1. OH⁻-mediated Sc–N bond scission in the ScN model cluster Sc(OH)2(H2O)-NHSc(OH)2(H2O) in water, 3 additional explicit water molecules, 1 M etchant, hydrolysis: LC-ωPBE-D3(BJ)/SMD//B3LYP-D4 (remark: this method missed its lab check; includes the metal's uptake of water; the metal may hold too few waters; forms with a further bridge, which can be much lower, were left out) free energy of the product complex with respect to the isolated reactants at 25 °C -135.4 kJ/mol
2. oxidative attack of aqueous H2O2, accompanied by the F⁻ ion, on the Ge–Si bond of the SiGe model cluster GeH(SiH3)(OH)-SiH3, stepwise oxidation mechanism, with 3 additional explicit waters, etchant as a preformed complex at 1 M: LC-ωPBE-D3(BJ)/SMD//B3LYP-D4 (remark: this method missed its lab check) free energy of the product complex with respect to the isolated reactants at 25 °C -421.2 kJ/mol
3. aqueous cleavage of the Ge-Si bond of Ge(OH)2-Si on an edge of a ten-atom cage cut from silicon and capped with H, as on a (100) face, with Si elsewhere (a cluster model of SiGe) by HF2⁻, 3 additional explicit water molecules, 1 M etchant, associative mechanism: ωB97M-V/C-PCM//B3LYP-D4 (remark: this method missed its lab check) free energy of the product complex with respect to the isolated reactants at 25 °C 8.4 kJ/mol
4. rupture of the Si–O linkage of Si(OSiH3)(OH)2-OSiH3 (a molecular model of SiO2) on attack by HF together with H3PO4 in water, explicit solvation by 3 extra waters, 1 molar etchant in preassociated form, associative channel: ωB97M-V/SMD//B3LYP-D4 (remark: this method missed its lab check) free energy of the product complex with respect to the isolated reactants at 25 °C 15.5 kJ/mol
5. Ge(GeH3)3-GeH3/H2O etch reaction (germanium cluster model, Ge-Ge bond breaking, H3PO4-assisted, aqueous), microsolvated by 3 additional H2O, c(etchant) = 1 mol/L, direct path without an adduct: PBE0-D3(BJ)/SMD//B3LYP-D4 (remark: this method missed its lab check; a structure keeps a stray imaginary mode) free energy of the product complex with respect to the isolated reactants at 25 °C 67.4 kJ/mol
6. aqueous-phase Ge-O bond scission by H3PO4 in the SiGe oxide model cluster Ge(OH)3-OSiH3, 6 additional explicit water molecules, 1 M etchant, associative mechanism: LC-ωPBE-D3(BJ)/SMD//B3LYP-D4 (remark: this method missed its lab check) free energy of the product complex with respect to the isolated reactants at 25 °C 30.6 kJ/mol
7. OH⁻-mediated Ge–Si bond scission in the SiGe model cluster Ge(SiH3)(OH)2-SiH3 in water, 6 additional explicit water molecules, 1 M etchant, associative mechanism: ωB97M-V/SMD//B3LYP-D4 (remark: this method missed its lab check) free energy of the product complex with respect to the isolated reactants at 25 °C -30.7 kJ/mol
8. cleavage of the Si–O bond in Si(OH)F2-OH by aqueous H2PO4⁻, 3 additional explicit water molecules, 1 M etchant, associative mechanism: PBE0-D3(BJ)/SMD//B3LYP-D4 (remark: this method missed its lab check) free energy of the product complex with respect to the isolated reactants at 25 °C 0.8 kJ/mol
9. Si–O bond cleavage in Si(OH)2F-OSi(OH)3 (a cluster model of SiO2) by H3PO4 in aqueous solution, 3 additional explicit water molecules, 1 M etchant, associative mechanism: ωB97M-V/C-PCM//B3LYP-D4 (remark: this method missed its lab check) free energy of the product complex with respect to the isolated reactants at 25 °C 31.2 kJ/mol
10. Si-N bond scission by aqueous HF in SiF3-NHSiH3 (a model cluster for Si3N4), 2 additional explicit water molecules, 1 M etchant, associative mechanism: ωB97M-V/SMD//B3LYP-D4 (remark: this method missed its lab check) free energy of the product complex with respect to the isolated reactants at 25 °C -59.5 kJ/mol
11. the aqueous cleavage of the Al-O bond of AlF2(H2O)-OAl(OH)2(H2O) (a cluster model of Al2O3) by H2O2 (keeping its O-O bond), 3 further explicit waters, etchant at 1 mol/L, a path on which the metal first binds the new group: PBE0-D3(BJ)/SMD//B3LYP-D4 (remark: this method missed its lab check; includes the metal's uptake of water; the metal may hold too few waters; forms with a further bridge, which can be much lower, were left out) free energy of the product complex with respect to the isolated reactants at 25 °C 3.7 kJ/mol
12. aqueous cleavage of the Si-Sb bond of Si(OH)3-SbH2 (a cluster model of antimony-doped silicon) by water, associative pathway in pure water, 3 extra explicit H2O: PBE0-D3(BJ)/SMD//B3LYP-D4 (remark: this method missed its lab check) free energy of the product complex with respect to the isolated reactants at 25 °C -57.6 kJ/mol